Calculated properties

Task: estimate the r²SCAN result for Ta8Pt [Fmmm].
Answer: a-axis length 4.667 Å, b lattice parameter 9.901 Å, c lattice constant 13.69 Å, density 17.24 g cm⁻³, average nearest-neighbor distance 2.809 Å and min. internuclear distance 2.803 Å

Task: estimate the r²SCAN result for O substituting for N (site 1 of 5) in ScInAl2N4 [R-3m] (12.5% O).
Answer: a-axis length 3.042 Å, c lattice constant 62.17 Å, average distance from the dopant site to its 6 nearest neighbors 2.474 Å and relative change in volume per atom 2.587 %

Q: What does r²SCAN give for a neutral vacancy on the niobium sublattice (VNb) in Nb3W [R-3m] (32-atom cell)?
A: The DOS near E_F (about ±0.4 eV) is 1.019 states/eV per atom.

Q: What does r²SCAN give for the (010) facet of K2PbSSe [P2_1/m] (10.8 Å film)?
A: The surface energy γ is 0.2 J m⁻².

Task: estimate the WC result for the (110) surface of Ta4WMo5 [P4/mmm] (9.0 Å film) (remark: doubtful: it includes the strain energy of another functional's geometry).
Answer: surface energy γ 3.0 J m⁻²

Task: estimate the GGA-PBEsol result for the (100) facet of ZrNiSi [Imm2] (9.8 Å film).
Answer: DOS near E_F (about ±0.2 eV) 0.742 states/eV per atom

Q: What does mBEEF give for the (110) facet of RuIr3 [P4/mmm] (3.8 Å film)?
A: The DOS near E_F (about ±0.2 eV) is 1.729 states/eV per atom.

Task: estimate the GGA-PBEsol result for a neutral vacancy on the silver sublattice (VAg) (site 2 of 2) in BaAg2SiSTe3 [P1] (32-atom cell).
Answer: average outward displacement of the defect's nearest neighbors -0.009 Å and largest host-atom relaxation distance 0.295 Å